Simulation summary

Calculations on NiFe₃Si₄ [R3] with GAM yield a volume per atom of 10.5 Å^3/atom. With r²SCAN+D3(BJ), we obtain for VMo3S7Se [Cm] (-2% uniaxial strain along [001]) a lattice parameter along the a axis of 25.11 Å, a lattice constant b of 3.203 Å, a c lattice constant of 5.415 Å, a ρ of 5.013 g/cc, a ⟨dNN⟩ of 2.375 Å and a minimum first-shell coordination distance d_min of Se of 2.505 Å.